Crystal & Symmetry & Case & Method & Remark & Result & expt. \\
\hline
monoclinic ZrMoSi4 & P2 & -0.8% [001] uniaxial strain & LDA & - & calculated VBM–CBM gap 0.00 eV & - \\
Au4CuAl5 & P-6m2 & - & GGA-PBEsol & - & density ρ 10.27 g/cm³; mean nearest-neighbour (NN) spacing 2.646 Å; unit-cell edge length a 3.025 Å; length of lattice vector c 20.12 Å; average distance from the Au site to its 12 nearest neighbors 2.860 Å & - \\
trigonal MgCd2ZnO4 & P3m1 & -4.5% equibiaxial strain in (0001) & MACE-MPA-0+D3(BJ) (machine-learned potential) & - & volume per atom 13.5 Å^3/atom & - \\
monoclinic InGaAl2N4 & Cm & +3% [001] uniaxial strain & GGA-PBE & - & volume per atom 12.4 Å^3/atom & - \\
MgSnS2 & - & 2D sheet, +4% uniaxial strain along the shortest lattice vector & r²SCAN & doubtful & E_vac − E_VBM 6.33 eV & - \\
tetragonal In2PSb & P-4m2 & shear strain of +3.6% between the [100] and [001] directions & LDA & without LO-TO splitting & highest Γ-point phonon frequency 290 cm-1 & - \\
BaPbZr2O6 & P4/mmm & at 5 GPa & GGA-PBEsol & - & unit-cell edge length a 4.129 Å; length of lattice vector c 8.252 Å; density ρ 7.353 g/cm³; mean nearest-neighbour (NN) spacing 2.230 Å; average distance from the Zr site to its 6 nearest neighbors 2.064 Å & - \\
tetragonal WMoO6 & P4/mmm & under 9 GPa pressure & GGA-PBE & - & volume per atom 13.5 Å^3/atom & - \\
NaCl-type potassium bromide & - & under 4 GPa pressure & rSCAN & - & calculated minimum direct band gap 5.384 eV & KBr (rock-salt, Fm-3m) at ambient pressure: band gap 7.5 eV (approximate) \\
tetragonal In2PAs & P-4m2 & -2% [001] uniaxial strain & LDA & - & softest optical mode frequency at q = 0 (negative if unstable) 55.86 cm-1 & - \\
trigonal Zn2SSe & P3m1 & under 0.5 GPa pressure & GGA-PBEsol & without LO-TO splitting & highest Γ-point phonon frequency 305 cm-1 & - \\
GeC & Pm & -1% uniaxial strain along [100] & GGA-PBE & - & mean density of states in a window of roughly ±0.4 eV centred on EF 0.221 states/eV per atom; total energy per atom referenced to zero strain 0.839 meV per atom; uniaxial stress (tension positive) -1.950 GPa & - \\
orthorhombic In2GaAlSb4 & Pmm2 & - & r²SCAN & - & ΔHf -0.23 eV/atom & - \\
tetragonal ScTiCu2 & P4/mmm & - & r²SCAN & - & magnetization M 0.17 Bohr magnetons per atom & - \\
hexagonal AlNbC2 & P63mc & - & GGA-PBEsol & - & volume per atom 12.9 Å^3/atom & - \\
tetragonal Ta2NbCo9 & P4/mmm & - & LDA & - & calculated VBM–CBM gap 0.00 eV & - \\